Compound & Symmetry & Theory & Computed electronic band gap [eV] & experimental value \\
\hline
orthorhombic BaSi$_{2}$ & - & HSE & 1.37 & band gap = 1.3 eV (orthorhombic BaSi2 type, 300 K, indirect) \\
CoNiAl$_{6}$ & R3m & r²SCAN & 0.00 & - \\
MnAlCl$_{6}$ & C2/m & r²SCAN+rVV10 & 0.20 & - \\
C$_{8}$H$_{10}$Se$_{4}$ & P2$_{1}$ & r²SCAN+D3(BJ) & 1.58 & - \\